Computed values

- clean Si(001)-(2×1), reaction C2H4(g) → C2H4* (addition to dangling bonds; one C atom bonds to each site) at neighbouring atoms of two dimers in one row (bare Ge and bare Ge), 2.36 nm² supercell: rev-vdW-DF2//r²SCAN+rVV10 (remark: r2SCAN+rVV10 missed its lab check on barriers; a state with two lone dangling bonds may have a lower, spin-polarized form) activation energy from the adsorbed state 0.21 eV, transition-state energy relative to the separated reactants -0.38 eV, activation energy for the back reaction 0.55 eV
- Si atom adsorbed on the Si-terminated C40-NbSi2(10-12) surface, unreconstructed surface, lowest-energy termination: RPBE (remark: the same calculation in r2SCAN missed its lab check on pure metals' adatoms; uses lower magnetic states in which it wasn't relaxed; this ideal face wouldn't be stable in equilibrium) Em∥, migration barrier in the [010] direction 0.59 eV, ETS − E(lowest metastable state) on the migration path along [010] 0.43 eV, hopping barrier across [010] 0.76 eV, ETS − E(lowest metastable state) on the migration path across [010] 0.66 eV
- an isolated pair of neutral Sb and Ta atoms, lowest electronic state found, spin-unrestricted: scalar-relativistic r²SCAN ⟨S²⟩(R = 0.9 Å) 0.00, ⟨S²⟩(R = 1 Å) 0.00, ⟨S²⟩(R = 1.1 Å) 2.01, ⟨S²⟩(R = 1.2 Å) 2.01, ⟨S²⟩(R = 1.3 Å) 2.15, ⟨S²⟩(R = 1.4 Å) 2.26
- zincblende indium phosphide in F-43m, Co_{In} defect, -1 charge state with 3 unpaired e⁻: DFT (r2SCAN) cobalt–phosphorus distance for the 4 closest phosphorus neighbors 2.33 Å, stretching force constant between cobalt and each of its 4 nearest phosphorus atoms 4.4 eV/Å²